| crystal | functional | remark | result |
|---|---|---|---|
| Tb on top of SiGe(110) | r2SCAN with HSE06 band edges | 4f levels left out | Φ_Bn 0.545 eV; Φ_Bp 0.489 eV |
| P21/c Ag2SiS3(001) on P213 RuGe(100) | r2SCAN+rVV10 with HSE06 band edges | - | valence-band offset (Ag2SiS3 minus RuGe) -0.570 eV; conduction-band offset (Ag2SiS3 minus RuGe) 1.39 eV |
| Pt(100) (Fm-3m) deposited on Y2Ge2O7(001) (P43212) | r2SCAN+rVV10 | - | minimum interfacial distance 2.05 angstrom |
| Mo2C(010) (Pbcn) contact on AlGaN2(010) (Pmc21) [wurtzite (10-10)] | r2SCAN+rVV10 with HSE06 band edges | this method failed a lab check: a barrier's change between two metals on one substrate | Φ_Bn 1.59 eV; Φ_Bp 2.79 eV |
| SrTiO3(110) (Pm-3m) with a MoO3(100) (Pnma) overlayer | r2SCAN+rVV10 with HSE06 band edges | - | valence-band offset (MoO3 minus SrTiO3) -2.14 eV; conduction-band offset (MoO3 minus SrTiO3) -2.27 eV |
| P-3m1 TiS2(0001) on P63/mmc MoSe2(0001), fit 2 | r2SCAN+rVV10 with HSE06 band edges | - | valence-band offset (TiS2 minus MoSe2) 0.0425 eV; conduction-band offset (TiS2 minus MoSe2) -0.744 eV |
| Pnma PdSi(101) on R-3m YOF(0001), fit 2 | r2SCAN+rVV10 | this method failed a lab check: work of separation | interfacial work of separation 0.415 J/m² |
| NdZn(111) (Pm-3m) deposited on Rh(111) (Fm-3m) | r2SCAN+rVV10 | - | interfacial work of separation 3.78 J/m²; minimum interfacial distance 2.50 angstrom; work function of NdZn minus that of Rh -1.67 eV |